Calculated properties

We ran HSE06 with spin-orbit coupling where it matters, averaged at 300 K, over all directions on CaGa2N2 in Pnnm and found that its mean hole mass in HSE06 is 0.46 mₑ.
When Mg2HgTe3 in P3m1 (carriers: both) is calculated with HSE06 with spin-orbit coupling where it matters, averaged at 300 K, the mean hole mass in HSE06 is 0.30 mₑ.
We ran HSE06 with spin-orbit coupling where it matters, averaged at 300 K on Ca2Cu3O4Cl2 in I4/mmm (carriers: holes) (remark: without spin-orbit coupling) and found that its mean hole mass in HSE06 is 1.08 mₑ.
We ran HSE06 with spin-orbit coupling where it matters, averaged at 300 K on CsAgTe in P6_3/mmc (carriers: both) and found that its mean hole mass in HSE06 is 0.24 mₑ.
We ran HSE06 with spin-orbit coupling where it matters, averaged at 300 K on kesterite CuZn2InS4 (carriers: holes) and found that its mean hole mass in HSE06 is 1.04 mₑ.
We ran HSE06 with spin-orbit coupling where it matters, averaged at 300 K on CuCdO2 in P4/mmm (carriers: holes) (remark: without spin-orbit coupling) and found that its mean hole mass in HSE06 is 0.74 mₑ.
We ran HSE06 with spin-orbit coupling where it matters, averaged at 300 K, over all directions on Ba3Mg4Cd2As6 in I4/mmm (carriers: both) and found that its mean hole mass in HSE06 is 0.55 mₑ.
We ran HSE06 with spin-orbit coupling where it matters, averaged at 300 K, over all directions on InS in Pnnm and found that its mean hole mass in HSE06 is 0.72 mₑ.
We ran HSE06 with spin-orbit coupling where it matters, averaged at 300 K, over all directions on Li2HgTe2 in Fdd2 (carriers: both) and found that its mean hole mass in HSE06 is 0.67 mₑ.
We ran HSE06 with spin-orbit coupling where it matters, averaged at 300 K, over all directions on BeCN2 in Amm2 and found that its mean hole mass in HSE06 is 0.96 mₑ.
When ScInSe2 in R-3m (carriers: both) is calculated with HSE06 with spin-orbit coupling where it matters, averaged at 300 K, over all directions, the mean hole mass in HSE06 is 0.20 mₑ.
We ran HSE06 with spin-orbit coupling where it matters, averaged at 300 K, over all directions on ordered Na0.5Li0.5Ca2SbO in P-4m2 and found that its mean hole mass in HSE06 is 0.31 mₑ.
We ran HSE06 with spin-orbit coupling where it matters, averaged at 300 K, over all directions on ordered W0.5Mo0.5S4 in P1 (carriers: holes) and found that its mean hole mass in HSE06 is 0.57 mₑ.
We ran HSE06 with spin-orbit coupling where it matters, averaged at 300 K, over all directions on Pb2CdS3 in P-3m1 (carriers: both) and found that its mean hole mass in HSE06 is 0.38 mₑ.
We ran HSE06 with spin-orbit coupling where it matters, averaged at 300 K on Zn2SnAs2I2 in P-4m2 and found that its mean hole mass in HSE06 is 0.84 mₑ.
When Cd3InGa2As3S3 in Pmm2 (carriers: holes) is calculated with HSE06 with spin-orbit coupling where it matters, averaged at 300 K, over all directions, the mean hole mass in HSE06 is 0.27 mₑ.